crystal & system & method & remark & switching barrier [meV per 8-atom cell] \\
\hline
2D NbOCl₂ (monolayer, NbOI₂ prototype) & at -2% strain along the halogen-bridged axis with the other axis held, uniform polarization reversal at fixed lattice & LDA & not checked against measurements & 3.55 \\
single-layer NbOI₂ with the NbOI₂ structure & at +2% strain along the metal-oxygen chain axis with the other axis held, uniform polarization reversal at fixed lattice & PBEsol & not checked against measurements & 31.75 \\